lutetium-doped wurtzite GaN (33.3% of cation sites) ((0001) film with εxx = εyy = +3% in the film plane, one Ga32Lu16N48 SQS supercell, all dipoles reversed together via the layered hexagonal structure) was studied in LDA (remark: not checked against measurements), where its polarization reversal barrier equals 199.3 meV per formula unit, its total energy change on polarization reversal with the dopant configuration frozen equals 1.2 meV per formula unit and its half of the polarisation reversal 2P_s along the c-axis equals 96.4 μC/cm². An ordered monolayer of the amine C12H27N (R-NH2 → RNH2*, R = dodecyl) on clean wurtzite ZnO(10-10) was studied in r2SCAN+rVV10 on rev-vdW-DF2 geometries (remark: not checked against measurements; a small difference, which magnifies errors), where its reaction energy ΔEr per molecule inserted into the monolayer (from 2.98 to 3.98 molecules/nm², negative if downhill) equals -1.9 eV and its reaction energy ΔEr per molecule inserted into the monolayer (from 3.98 to 4.47 molecules/nm², negative if downhill) equals -1.9 eV. a freestanding (111)-oriented monoclinic Hf0.5Zr0.5O2 (P21/c) thin film with a thickness of 6 cation layers (Hf and Zr in alternate planes, bare, doped with 1 La for Hf and 1 interstitial H per 49 Å² cell, dopants in the outermost cation layer) was studied in r2SCAN on r2SCAN+rVV10 geometries (remark: not checked against measurements), where its solution energy relative to hexagonal La2O3, H2O and monoclinic HfO2 equals -1.883 eV per La and its change in E_vac(dopant side) − E_vac(far side) due to doping equals -0.98 eV. An O atom (bonded to 1 In, 1 Ga and 1 Zn at 1.81 to 2.13 Å) in amorphous indium gallium zinc oxide with an atomic ratio of In:Ga:Zn = 1:1:4 (defect-free, melt-quenched sample 5) was studied in r2SCAN with semicore states (remark: such values missed their lab check; a learned potential made the glass), where its ¹⁷O quadrupole coupling C_Q (eQV_zz/h) equals 4.79 MHz. Within r²SCAN, an O atom (bonded to 4 Zn; 3.85 Å from the defect) at interstitial H (charge -1; as H on metal; nearest metals Zn at 1.6 Å, Zn at 1.7 Å, Zn at 2.7 Å, Zn at 2.9 Å and Zn at 3.0 Å) in amorphous oxide of Ga and Zn in the atomic ratio 1:5 (remark: such values missed their lab check; a learned potential made the glass; usually not the lowest form at this charge; includes a lasting rearrangement of the glass) is found to have a ¹⁷O quadrupole coupling C_Q (eQV_zz/h) of -2.82 MHz and a quadrupole asymmetry parameter η of 0.65. Within HSE06-D3(BJ)//r2SCAN+rVV10, the reaction Hf(C2H5)2* + F* + C2H6(g) → Hf(C2H5)3* + HF(g) at a top Hf atom (originally bonded to 6 F) on HfF4(-111) facet (1.78 nm^2 surface supercell) (remark: not checked against measurements) is found to have a reaction energy for uptake of the ligand of 3.04 eV. Within CCSD(T)//ωB97X-D3(BJ), the gas-phase ion-pair formation e⁻ + Se(NH2)(NHtBu) → Se(NH2)⁻ + NHtBu⁺ (rearranged) + e⁻ (remark: not checked against measurements) is found to have a thermodynamic energy threshold E_thr at 0 K of 5.87 eV. Within transition-state theory with Eckart tunneling on CCSD(T)//ωB97X-D3(BJ), the gas-phase protolysis InCp + HCl → InCl + CpH (remark: the same calculation in ωB97M-V missed its lab check on rates; its basis overbinds saddles with such heavy atoms, so the barrier is probably too low) is found to have a log10 k at 100 °C (high-pressure limit, k in cm³ molecule⁻¹ s⁻¹) of -19.6, a log10 k at 200 °C (high-pressure limit, k in cm³ molecule⁻¹ s⁻¹) of -18.2, a log10 k at 300 °C (high-pressure limit, k in cm³ molecule⁻¹ s⁻¹) of -17.2 and a log10 k at 400 °C (high-pressure limit, k in cm³ molecule⁻¹ s⁻¹) of -16.5. An O atom (neighbours Ga at 1.81 Å (which has 4 O), Zn at 2.01 Å (4 O), Zn at 2.06 Å (5 O), In at 2.24 Å (7 O)) in amorphous indium gallium zinc oxide with an atomic ratio of In:Ga:Zn = 1:2:1 (quenched, defect-free, sample ID 5, 1 eV broadening applied, energy calibrant: measured ZnO peak) was studied in r2SCAN with half a core hole (remark: such values missed their lab check; a learned potential made the glass), where its O K-edge onset energy (σ = 0.25 Mb) equals 532.21 eV, its intensity-weighted mean energy of the O K-edge absorption (528–548 eV) equals 539.24 eV, its O K-edge XAS peak position (1st of 4 peaks) equals 533.3 eV, its absorption peak position E_peak at the O K edge (peak 2 of 4) equals 536.4 eV, its energy of the 3rd of 4 absorption maxima at the oxygen K edge equals 537.9 eV and its energy of the 4th of 4 peaks in the oxygen K-edge X-ray absorption spectrum equals 540.1 eV. Within rev-vdW-DF2, the SiH3CH3 adsorbate on the Si termination of NbSi2(10-12) with an existing CH3 adlayer (7.8 CH3 nm⁻²) (cell cross-section 1.53 nm^2) (remark: the surface itself rearranges; may include a further rebuilding of the surface) is found to have a Bader net charge Q_ads of 0.00 e, a work function shift upon adsorption of 0.04 eV and a highest unscaled harmonic adsorbate frequency ω_max of 3024 cm^-1. Within r²SCAN, orthorhombic HfO2 (hafnium oxide) (space group Pca21) (polar o-phase (b < c < a setting), uniaxial tensile stress along [010], lateral stresses relaxed) is found to have a min. Hf-O distance at max. stress (neighbors defined at zero strain) of 2.11 Å, a longest Hf-O distance at maximum stress among pairs that are neighbours in the undeformed lattice of 2.33 Å, a minimum O–O distance at maximum stress among atoms that are neighbors in the unstrained crystal of 2.45 Å and a d_max(O–O) at peak stress over the neighbour pairs of the undeformed lattice of 2.67 Å. K/Nb co-doped perovskite BaTiO3 (4 K_Ba + 4 Nb_Ti per 8 f.u.) (Cc (No. 9), one stress-free SQS cell, pseudocubic setting with a ≤ b ≤ c) was studied in r2SCAN+rVV10 (remark: not checked against measurements; the cell is polar, so this may be a frozen ferroelectric's response; includes local shifts around the defects), where its ionic polarization calculated from formal charges equals 10.5 μC/cm². Within LAK on r2SCAN geometries, a Ga atom (with a share of the trapped electrons; neighbours O at 1.88, 1.90 and 1.94 Å; H at 1.96 Å; nearest metal In at 2.74 Å; 1.61 Å from the defect) at an O vacancy holding one H (charge -1; as H on metal; the missing O was bonded to 2 In and 2 Ga; nearest metals Ga at 1.6 Å, In at 2.1 Å, Ga at 2.2 Å, In at 2.8 Å and Zn at 3.4 Å) in amorphous indium gallium zinc oxide with an atomic ratio of In:Ga:Zn = 3:2:1 (remark: such values missed their lab check; a learned potential made the glass; it may ionize in a larger cell; metals trap two of the electrons, and in HSE06 such forms are almost never as stable as charge +1; the sign means little, as η is near 1) is found to have a gallium-71 quadrupolar coupling C_Q of -22.3 MHz and a quadrupole asymmetry parameter η of 0.84. The band of the O-H stretch of hydrogen-bonded OH bonded to Si (one mode per cell) at the reacting site after the step O-SiMe3* + InMe3 → O-InMe2* + SiMe4 (earlier: SiMe3(NMe2) binds at O-H and loses NMe2 as HNMe2) on hydroxylated α-cristobalite SiO2(101) (single silanols, 4.9 OH/nm²) (supercell cross-section 1.6 nm²) was studied in rev-vdW-DF2 (remark: the product may have lower forms), where its mean length of the bonds involved in the stretch equals 0.994 Å. Within HSE06, Tc_Si in beta-silicon nitride (space group P63/m) (charge +2, spin 1/2, about Cs symmetry, nucleus: N with 2 Si at 1.78 to 1.79 Å and 1 Tc at 1.83 Å, 1.83 Å from the atom with the most spin) is found to have a PAW-sphere p spin population of the atom of -0.007 electrons. Within transition-state theory on rev-vdW-DF2//r2SCAN+rVV10, the reaction O-H* + O-Y(OH)2* → (O)2Y(OH)* + H2O (condensation; following O-H* + YCp3 → O-Y(C5H5)2* + CpH and then O-Y(C5H5)2* + H2O → O-Y(C5H5)(OH)* + CpH and then O-Y(C5H5)(OH)* + H2O → O-Y(OH)2* + CpH; the grafted Y is bonded to one O and two OH of the surface) on hydroxylated α-Al2O3(0001), with 15.3 bridging OH per nm² (1.37 nm² cell) (remark: not checked against measurements; the products lie above the transition state) is found to have a lg(k/s⁻¹) for passage through the transition state at 100 °C of 5.0, a lg(k/s⁻¹) for passage through the transition state at 200 °C of 6.6, a lg(k/s⁻¹) for passage through the transition state at 300 °C of 7.6 and a lg(k/s⁻¹) for passage through the transition state at 400 °C of 8.3. C_i in zincblende GeSi (RTA solution at T = 300 K, modeled as ordered, spin-1/2 defects of charge +1 at 1 × 10²⁶ m⁻³, scattering by free carriers omitted) was studied in r2SCAN + T-matrix and Boltzmann transport (remark: this method missed its lab check on dopants that give free carriers; leaves out scattering by the defect's spin or reorientation; the real, disordered material conducts heat much less well), where its frequency below which phonons carry 50% of the heat equals 1.4 THz and its phonon MFP Λ at κ_cum/κL = 50% equals 610 nm. hexagonal GaN (P63mc) with Hg substituting for 6.25% of the Ga atoms (2.7×10²¹ cm⁻³) (without spin-orbit coupling, periodic arrangement of neutral dopant atoms, undoped bulk r2SCAN cell dimensions) was studied in TASK on r2SCAN geometries (remark: not checked against measurements; one dopant per cell can't show mixed charge states), where its host-band free-carrier count per dopant equals 0.00. An O atom (bonded to 3 In at 2.07 to 2.18 Å) in amorphous In-Zn oxide (In:Zn = 2:1) (defect-free, quenched sample 6) was studied in LAK on r2SCAN geometries (remark: such values missed their lab check; a learned potential made the glass), where its ¹⁷O quadrupole coupling C_Q (eQV_zz/h) equals 1.53 MHz. Within vdW-DF2, SiMe4 adsorbed on bare TiN(111), ending in Ti (coverage 1.08 per nm², reacted: split into SiC4H7 (on Ti) and 5 × H (on Ti), 5 C-H bonds opened) (remark: the same calculation in r2SCAN+rVV10 missed its lab check; other products may be lower) is found to have an energy of reactive adsorption from the gas phase, negative for exothermic adsorption of -7.22 eV. Within RPBE//r2SCAN+rVV10, a neutral Al atom on In's site in clean InAs(001)-β2(2×4) (2.96 nm² cell) (remark: r2SCAN+rVV10 missed its lab check) is found to have an energy of segregation from the sixth to the second atomic layer at a fourfold site, negative when favourable of 0.24 eV, a segregation energy from layer 6 to a threefold site in layer 2, negative if favored of 0.41 eV and an E_seg(6→4), negative = favourable of -0.04 eV. The ligand transfer F* + TiCl4 → Cl* + TiFCl3, which hands Cl to a top Y atom (originally bonded to 3 O and 3 F) on fluorinated (111) facet of bixbyite Y2O3 carrying 3.1 F per square nanometre (1.94 nm^2 surface supercell) was studied in ωB97M-V//r2SCAN+rVV10 (remark: r2SCAN+rVV10 missed its lab check on barriers; the products lie above the transition state; the saddle covers only part of the step), where its transition-state energy relative to the separated reactants equals -1.55 eV. Within RPBE-D3(0) on r2SCAN+rVV10 geometries, one sulfur atom on free-standing monolayer hexagonal BN with a 21.8° tilt boundary made of pentagons and heptagons, with B–B bonds (two-sided asymmetry of the relaxed defect, with one side defined as upper) (remark: r2SCAN+rVV10 missed the one such barrier measured; bonds of the sheet break open; a lower site may be missing; the atom probably desorbs more easily than it passes; partly strain, at r2SCAN+rVV10's lattice constant) is found to have an activation energy for crossing the sheet downward from its landing site of 4.61 eV and a bottom-to-top penetration barrier from the landing site of 3.46 eV. Within r2SCAN ΔSCF on HSE06 geometries, an Al atom (bonded to 4 O at 1.68 to 1.82 Å; 2.3 Å from the defect's centre; 1.1 Å into the amorphous Al2O3 from the interface) at an O vacancy with added H (charge +3; 0.6 Å into the amorphous Al2O3 from the interface) in a stack of bilayer of a-Al2O3 on top of a-SiO2 (remark: atoms' shifts narrowly missed their lab check; one small model of the interface; includes a wider rearrangement of the stack; atoms move off their sites; the passivant doesn't stay bonded at the defect; the frozen core made Al's shifts 12% off in test molecules) is found to have an Al 2p CLS vs. mean BE inside defect-free a-Al2O3 of 2.29 eV. Within rev-vdW-DF2, the TS geometry for migration of atomic oxygen into the Ti5Si3(0001) surface terminated by both Si and Ti (O adlayer at 10.4 atoms nm⁻², 5 per cell, its weakest-bound atom between the most stable site no deeper than 2.15 Å and the most stable site 2.15–4.3 Å deep, other adatoms left on the surface) is found to have a height of O relative to the top atomic plane of the clean surface of -2.63 Å, a d_min(O–Ti) of 1.88 Å, a r(O···O) to the closest other O in the layer of 3.84 Å and an O Bader charge of -1.27 e. Within optB88-vdW//rev-vdW-DF2, the reaction SiH2Cl2* → SiH2Cl* + Cl* on Si-terminated CoSi2(111) precovered with 2.7 Me-amd per nm² (1.49 nm² cell, Me-amd: N,N'-dimethylacetamidinate) (remark: the same calculation in rev-vdW-DF2 missed its lab check on clean surfaces' barriers; the layer has a lower arrangement that the search missed; the barrier may be too low, as DFT didn't follow the whole path; any barrier to entering the layer is left out) is found to have a transition-state level on the energy profile, with the gas-phase reactant as zero of -0.82 eV. Ga–P bond cleavage in Ga(OH)2(H2O)-PH2 (a cluster model of GaP) by H3PO4 in aqueous solution (no added explicit water, 1 mol L⁻¹ etchant, pathway initiated by coordination of the incoming group at the metal) was studied in B3LYP-D4/C-PCM (remark: this method missed its lab check; the metal has fewer neighbors than in many solids, so may react far more easily than its film; the metal may hold too few waters; ωB97M-V's barriers on metals are below measured ones), where its Gibbs energy change at 25 °C on going from the structure at the foot of the ωB97M-V barrier to the one at its top equals 58.3 kJ/mol. Y_Ti in tetragonal Ti2N (dititanium nitride) (space group P42/mnm) was studied in optB86b-vdW on r2SCAN geometries (remark: not checked against measurements), where its solution energy of Y relative to bulk Y and bulk Ti equals 1.88 eV. Within LAK ΔSCF on r2SCAN geometries, an O atom (bonded to 3 Hf at 2.01 to 2.16 Å; 2.7 Å from the defect's centre; 4.1 Å into the monoclinic HfO2(010) from the electrode's outer plane) at H on O's site (2.0 Å into the monoclinic HfO2(010) from the electrode's outer plane) in a stack of monoclinic HfO2(010) between TiN(001) electrodes with 3.7 more O per nm² (remark: atoms' shifts narrowly missed their lab check; one small model of the interface; the shift's zero is unsure by a few tenths of an eV) is found to have a ΔEB(O 1s) with respect to the mean EB 3 to 5.5 Å from the metal in monoclinic HfO2(010) without the defect of -0.09 eV. Within rev-vdW-DF2, an ordered monolayer of the alkyne C8H6 (R-C≡CH → RCC* + ½ H2, R = phenyl) on uncoated RuAl(110) substrate (coverage 3.99 molecules nm⁻², 2 per surface cell) (remark: not checked against measurements; r2SCAN+rVV10's magnetism here may be an artefact) is found to have a grafting energy per molecule from the vapour onto the ungrafted surface (favourable when negative) of -2.58 eV, a reaction energy per unit area relative to the uncoated surface and gas-phase molecules (negative = favorable) of -10.3 eV/nm² and a substrate work function before coating of 4.94 eV. Ag on Ta's site at the 1/2⟨111⟩ screw dislocation in Ta (space group Im-3m) (Burgers vector 1/2⟨111⟩, line along ⟨111⟩, one defect per 8.5 Å of line) was studied in PBEsol (remark: the same calculation in r2SCAN missed its lab check; only the best place tried, as it's hardly bound or is repelled), where its dislocation binding energy Eb (Eb > 0 means attraction) equals -0.01 eV. Within LAK on r2SCAN geometries, an In atom (neighbours O at 2.10, 2.11, 2.14 and 2.20 Å; H at 1.83 Å; nearest metal In at 3.18 Å; 1.83 Å from the defect) at an O vacancy holding one H (charge +1; as H on metal; the missing O was bonded to 3 In and 1 Zn; nearest metals In at 2.1 Å, In at 2.2 Å, Zn at 2.2 Å, In at 2.4 Å and Ga at 2.9 Å) in amorphous In-Ga-Zn oxide (In:Ga:Zn = 3:1:1) (remark: such values missed their lab check, which had only other elements; a learned potential made the glass; the sign means little, as η is near 1) is found to have a ¹¹⁵In C_Q of 190 MHz and a quadrupole asymmetry parameter η of 0.98.